When the etch reaction SnF4(s) + 2 H2(g) → SnH2F2(g) + 2 HF(g) of periodic bulk crystal of SnF$_4$ (I4/mmm) is calculated with HSE06-D3(BJ)//r²SCAN+rVV10 (remark: only r2SCAN+rVV10 has a lab check's verdict), the overall reaction energy per atom removed is 1.91 eV.
When the reaction Zr* + 4 F* + Hacnac(g) → Zr vacancy + ZrF3(acnac)(g) + HF(g) (acnac = 4-iminopent-2-en-2-olate) at a top Zr atom (originally bonded to 6 F) on β-ZrF4(100) (1.54 nm² cell) is calculated with HSE06-D3(BJ)//r²SCAN+rVV10 (remark: r2SCAN+rVV10 missed its lab check on which materials etch), the overall reaction energy per atom removed is 2.93 eV.